Calculated properties

Formula  Theory  Remark  Schottky barrier Φ_n [eV]  Schottky barrier Φ_p [eV]
TiN(100)/ZnSnAs2(100) Schottky contact  r2SCAN+rVV10 with HSE06 band edges  this method failed a lab check: a barrier's change between two metals on one substrate  0.113  0.530
CuSe2(001)/Cu3PSe4(110) Schottky contact  r2SCAN+rVV10 with HSE06 band edges  this method failed a lab check: a barrier's change between two metals on one substrate  0.704  0.368